formula; space group; method; remark; density of states within about 0.2 eV of the Fermi level [states/eV per atom]; spin polarisation near the Fermi level [%]
iron(II) oxide; Fm-3m; LDA; doubtful; 0.996; -40.93